{"compound": "NiAuIn", "space_group": "P3m1", "method": "r2SCAN meta-GGA", "electronic density of states near the Fermi level (within about 0.4 eV) [states/eV per atom]": 0.452}
{"compound": "intermetallic IrPt", "space_group": "#221", "method": "vdW-DF-cx", "remark": "doubtful: it includes the strain energy of another functional's geometry", "formation enthalpy [eV per atom]": 0.40}